We ran mBJ on Zn$_{3}$CaO$_{4}$ [#38] (+2% isotropic strain within the (010) plane) and found that its CBM effective mass is 0.40 m0.

We ran LDA on HfSi$_{5}$N$_{8}$ [#6] (remark: doubtful) and found that its CBM effective mass is 0.98 m0.

We ran r2SCAN on NbNa$_{3}$S$_{4}$ [#217] and found that its CBM effective mass is 1.16 m0.

When ordered Hf$_{0.5}$Zr$_{0.5}$S$_{2}$ [#115] is calculated with WC, the CBM effective mass is 0.50 m0.

We ran RPBE on cubic perovskite TiCaO$_{3}$ (P = 1.5 GPa) and found that its CBM effective mass is 0.56 m0.

We ran optB86b-vdW on Bi$_{2}$Te$_{3}$ [#166] (-1.5% isotropic strain within the (0001) plane) and found that its CBM effective mass is 0.09 m0. In experiments on unstrained Bi2Te3 (tetradymite, R-3m), the electron mass is 0.58 m_e (density-of-states).

We ran r2SCAN on TiZrSr$_{2}$O$_{6}$ [#25] and found that its CBM effective mass is 1.91 m0.

When ZrSrO$_{2}$Br$_{2}$ [#99] is calculated with PBE+D3(BJ), the CBM effective mass is 0.94 m0.

We ran PBE+D3 on Ruddlesden-Popper SnSr$_{2}$O$_{4}$ [#139] (+2% isotropic strain within the (100) plane) and found that its CBM effective mass is 0.35 m0.

When CuTe$_{2}$I [#14] (+2.25% shear deformation between [001] and [010]) is calculated with PBEsol+D3(BJ) (remark: doubtful), the CBM effective mass is 0.38 m0.

When GeHfO$_{4}$ [#149] is calculated with LAK, the CBM effective mass is 0.63 m0.

When WMoSe2Te2 [P3m1] (+1.5% uniaxial strain along [11-20]) is calculated with rev-vdW-DF2 (remark: doubtful), the CBM effective mass is 0.57 m0.

When beta-MgCl2 [P-3m1] is calculated with PBEsol+D3(BJ), the CBM effective mass is 0.36 m0.

When a two-dimensional structure of PtSnSe$_{4}$ (in the SnPtS$_{4}$ lattice) is calculated with PBE, the CBM effective mass is 0.41 m0.

We ran PBEsol on HgMg$_{3}$STe$_{3}$ [#25] (+1% strain applied along the [100] axis) and found that its CBM effective mass is 0.15 m0.

When Al4Se3S [P3m1] is calculated with LDA, the CBM effective mass is 0.47 m0.

We ran r2SCAN on AlGa$_{2}$P$_{3}$ [#119] (remark: doubtful) and found that its CBM effective mass is 0.37 m0.

We ran PBE on CaSrZr2O6 [P4/mmm] and found that its CBM effective mass is 0.49 m0.

When brookite TiO$_{2}$ [#61] (uniaxial [001] strain of -3%, laterally clamped) is calculated with LDA, the CBM effective mass is 1.37 m0. In the lab, unstrained TiO2 (anatase, I41/amd) shows an electron mass of 1 m_e (smallest effective mass, slightly oxygen-deficient).

We ran PBEsol on ordered Ge$_{1.5}$Si$_{1.5}$N$_{4}$ [#6] (+1.5% isotropic strain within the (001) plane) and found that its CBM effective mass is 0.36 m0.

We ran PBE on TiSiO4 [Pmma] (+1.5% biaxial strain in the (001) plane) (remark: doubtful) and found that its CBM effective mass is 1.38 m0.

We ran TASK on cubic BAs [F-43m] and found that its CBM effective mass is 0.27 m0.

We ran LDA (VWN) on BP [#187] (+2% isotropic strain within the (0001) plane) and found that its CBM effective mass is 0.33 m0. Experimentally, unstrained BP (zincblende, F-43m) has an electron mass of 0.67 m_e (300 K).

We ran TASK on InKS$_{2}$ [#166] (+0.75% isotropic strain within the (0001) plane) and found that its CBM effective mass is 0.52 m0.